Computed values

LiF in No. 139, O incorporated on the F sublattice, biaxial ε$_∥$ = -1.6% on (001), 25% O / LDA / net μ$_{spin}$ per cell: 1 μB / largest atomic spin magnetic moment: 0.487 μB